DFT results

Calculations on Al4NP3 in No. 38 with HSE yield a computed min. direct gap of 0.503 eV.
With GGA-PBEsol, we obtain for MoNi5 in No. 189 a bulk modulus B of 251 GPa.
With HSE, we obtain for AgGa2SbTe2 in I-4m2 a computed VBM–CBM gap of 0.43 eV.
With r²SCAN, we obtain for Ga4Sb3P in No. 215 (-1.5% axial strain in the [111] direction) a strain-induced change in total energy of 2.130 meV per atom and a uniaxial stress σ (positive in tension) of -1.714 GPa.